Simulation summary

According to r2SCAN, SnGa₃Au₄La₂ in #115 has a worst-axis resistivity scaling figure of merit ρ_0 × λ of 19.4 ×10⁻¹⁶ Ω m².
At the r2SCAN level, Pt₆MgSc₅ in #71 shows a worst-axis resistivity scaling figure of merit ρ_0 × λ of 11.7 ×10⁻¹⁶ Ω m².